Formula  Symmetry  System  Method  Remark  Result  experimental value
Rb$_{2}$Sb$_{2}$Al$_{2}$O$_{7}$  P$\bar{3}$m1, No. 164  -  rev-vdW-DF2  doubtful  reciprocal of the direction-averaged inverse hole effective mass 3.943 mₑ  -
Al$_{4}$PAsSb$_{2}$  I$\bar{4}$2m, No. 121  -  LDA  -  reciprocal of the direction-averaged inverse hole effective mass 0.207 mₑ  -
K3Sb  P63/mmc  -  GLLB-SC  doubtful  reciprocal of the direction-averaged inverse hole effective mass 2.076 mₑ  -
cubic SrF$_{2}$  Fm$\bar{3}$m, No. 225  -0.75% biaxial strain parallel to (110)  r²SCAN  doubtful  reciprocal of the direction-averaged inverse hole effective mass 2.203 mₑ  -
B$_{2}$AsSb  R3m, No. 160  under uniaxial strain of -1.5% in the [0001] direction  r²SCAN  -  reciprocal of the direction-averaged inverse hole effective mass 0.208 mₑ; strain-induced change in total energy 3.315 meV per atom; applied uniaxial stress (σ > 0 for tension) -4.424 GPa  -
CuBr  P6$_{3}$mc, No. 186  -  GFN1-xTB (tight binding)  -  reciprocal of the direction-averaged inverse hole effective mass 2.302 mₑ  CuBr (F-43m): hole mass = 1.4 m_e (weighted average)
NiHfSi  F$\bar{4}$3m, No. 216  -  PBEsol  -  reciprocal of the direction-averaged inverse hole effective mass 0.712 mₑ; G$_{VRH}$ 95.00 GPa; E$_{Hill}$ 239.8 GPa; elastic tensor component C$_{11}$ 295.4 GPa; elastic tensor component C$_{12}$ 104.3 GPa  -
rock-salt CsF  Fm-3m  -  GLLB-SC  -  reciprocal of the direction-averaged inverse hole effective mass 1.932 mₑ  -
gamma-CuI  F-43m  -  r²SCAN  -  reciprocal of the direction-averaged inverse hole effective mass 0.479 mₑ  hole mass = 1.4 m_e (from emission band temperature shift, exciton-electron collision emission)
YLiSe$_{2}$  R$\bar{3}$m, No. 166  -  PBEsol  -  reciprocal of the direction-averaged inverse hole effective mass 0.603 mₑ; G$_{VRH}$ 28.24 GPa; E$_{Hill}$ 70.21 GPa; elastic tensor component C$_{11}$ 99.97 GPa; elastic tensor component C$_{12}$ 27.55 GPa  -
akimotoite (MgSiO$_{3}$)  R$\bar{3}$, No. 148  -  PBEsol  doubtful  reciprocal of the direction-averaged inverse hole effective mass 2.202 mₑ  -
wurtzite ZnO  P63mc  -  GLLB-SC  -  reciprocal of the direction-averaged inverse hole effective mass 0.578 mₑ  hole mass = 0.59 m_e (overall value)
rock-salt SrSe  -  -2.4% strain along the [110] axis, no transverse cell relaxation  LDA  -  reciprocal of the direction-averaged inverse hole effective mass 0.376 mₑ; strain-induced change in total energy 5.069 meV per atom; applied uniaxial stress (σ > 0 for tension) -2.405 GPa  -
berndtite (SnS$_{2}$)  P$\bar{3}$m1, No. 164  +2% (0001) biaxial strain, out-of-plane dimension fixed  optB86b-vdW  -  reciprocal of the direction-averaged inverse hole effective mass 0.460 mₑ; strain-induced change in total energy 8.132 meV per atom; average in-plane stress (tensile positive) 2.841 GPa  -
ZnK4As2  R-3m, no. 166  pressure: 1.5 GPa  r²SCAN  doubtful  reciprocal of the direction-averaged inverse hole effective mass 2.389 mₑ  -
Mg$_{3}$CaS$_{4}$  Pm$\bar{3}$m, No. 221  -  PBE  -  reciprocal of the direction-averaged inverse hole effective mass 0.473 mₑ; energy of mixing ΔE$_{mix}$ (reference states: CaS and MgS, both in space group Fm$\bar{3}$m) 62.20 meV per atom  -
rock-salt BaTe  Fm$\bar{3}$m, No. 225  -2% biaxial strain parallel to (001)  PBEsol  -  reciprocal of the direction-averaged inverse hole effective mass 0.341 mₑ; G$_{VRH}$ 19.15 GPa; E$_{Hill}$ 49.12 GPa; strain-induced change in total energy 10.61 meV per atom; average in-plane stress (tensile positive) -1.982 GPa  -
rock-salt BaS  Fm-3m  -  PBE+D3(BJ)  -  reciprocal of the direction-averaged inverse hole effective mass 0.554 mₑ  -
CaZn2As2  P-3m1  -  WC  -  reciprocal of the direction-averaged inverse hole effective mass 0.139 mₑ  -
LaKS$_{2}$  R$\bar{3}$m, No. 166  -  TASK  -  reciprocal of the direction-averaged inverse hole effective mass 0.948 mₑ  -
NaNCO  R3m, No. 160  +2% (0001) biaxial strain, out-of-plane dimension fixed  optB88-vdW  -  reciprocal of the direction-averaged inverse hole effective mass 2.505 mₑ  -
In$_{3}$BP$_{4}$  P$\bar{4}$3m, No. 215  -  LDA  doubtful  reciprocal of the direction-averaged inverse hole effective mass 0.465 mₑ  -
rutile MgF$_{2}$  P4$_{2}$/mnm, No. 136  -  PBE  -  reciprocal of the direction-averaged inverse hole effective mass 3.036 mₑ  -
AlB$_{2}$N$_{2}$P  I$\bar{4}$m2, No. 119  -  PBEsol  -  reciprocal of the direction-averaged inverse hole effective mass 0.369 mₑ; G$_{VRH}$ 165.8 GPa; E$_{Hill}$ 396.4 GPa; elastic tensor component C$_{11}$ 469.4 GPa; elastic tensor component C$_{12}$ 34.05 GPa  -
AlGaInP$_{3}$  P3m1, No. 156  under uniaxial strain of +0.8% in the [0001] direction  r²SCAN+D3(BJ)  -  reciprocal of the direction-averaged inverse hole effective mass 0.276 mₑ; strain-induced change in total energy 0.607 meV per atom; applied uniaxial stress (σ > 0 for tension) 1.201 GPa  -
B1 LiCl  -  -  LDA  -  reciprocal of the direction-averaged inverse hole effective mass 1.197 mₑ  -
wurtzite AlN  P63mc  -0.75% biaxial strain in the (0001) plane  PW91  -  reciprocal of the direction-averaged inverse hole effective mass 0.674 mₑ  -
cubic SnBaO$_{3}$  Pm$\bar{3}$m, No. 221  under an applied pressure of 10 GPa  PBE+D3(BJ)+SOC  doubtful  reciprocal of the direction-averaged inverse hole effective mass 0.956 mₑ  -
stishovite (SiO$_{2}$)  -  under uniaxial strain of -1.2% in the [110] direction  GLLB-SC  -  reciprocal of the direction-averaged inverse hole effective mass 1.417 mₑ  -
wurtzite BP  -  +1.6% biaxial strain parallel to (11$\bar{2}$0)  PBE  -  reciprocal of the direction-averaged inverse hole effective mass 0.363 mₑ  -
BeZnS2  P3m1  -  LDA  -  reciprocal of the direction-averaged inverse hole effective mass 0.537 mₑ  -
Ruddlesden-Popper Sr2TiO4  I4/mmm  -3% biaxial strain in the (001) plane, other dimensions held  PBE  doubtful  reciprocal of the direction-averaged inverse hole effective mass 1.404 mₑ  -